Calculated properties

formula	symmetry	system	method	remark	result
cubic ZnCu3O4	Pm-3m	-	HSE06+D3(BJ)	-	volume 9.1 Å³ per atom
monoclinic CdMg3S2Te2	Pm	-	GLLB-SC	-	mean electron mass 0.24 electron masses
TiOsIn2	F-43m	-	SevenNet-l3i5 (machine-learned potential)	without LO-TO splitting	top optical phonon 178 cm⁻¹
tetragonal Ir2RhZn	I-4m2	-	hybrid DFT (HSE06)	-	density of states within about 0.2 eV of the Fermi level 0.440 states/eV per atom; mean Fermi velocity 5.483 10⁵ m/s
tetragonal MnN	-	+3% uniaxial strain along [110]	WC	-	calculated band gap 0.00 eV
Al3BN4	P-43m	-	SevenNet-0 (machine-learned potential)	-	volume 9.4 Å³ per atom
tetragonal ZrNi5As	P4/mmm	-	PBEsol+DMFT	-	largest lasting moment of a d shell in the paramagnet 0.060 μB; largest instantaneous moment of a d shell 1.023 μB; mass enhancement of the quasiparticles 1.279
trigonal In6N3PAs2	P31m	at 2 GPa	DFT (r2SCAN)	-	density of states within about 0.4 eV of the Fermi level 0.124 states/eV per atom
orthorhombic K2PdO2	Cmc21	-	MACE-MPA-0 (machine-learned potential)	without LO-TO splitting	top optical phonon 412 cm⁻¹
CaTe3	Aea2	-	DFT (LDA)	-	energy of formation -0.68 eV per atom
orthorhombic TaNb5AsSb5	Imm2	-	DFT (r2SCAN)	-	energy of formation -0.27 eV per atom
MgB2C2	Pnnm	at 20 GPa	DSH	-	calculated band gap 1.72 eV
monoclinic Sr2LaTaO6	C2/m	-	hybrid DFT (HSE06)	-	calculated smallest direct gap 5.434 eV
tetragonal Ba2Lu2O5	P4/mmm	-	r2SCAN+D4	-	mean electron mass 0.68 electron masses
tetragonal Ca2ZnY	P4mm	-	DFT (r2SCAN)	-	resistivity from phonons at 300 K (in the basal plane) 59.85 μΩ cm; resistivity from phonons at 300 K (along c) 39.89 μΩ cm; electron-phonon coupling constant λ 0.330; electrons' mean free path at 300 K 4.863 nm
orthorhombic Ca2MgO3	Immm	at 1.5 GPa	DFT (r2SCAN)	-	volume 12.2 Å³ per atom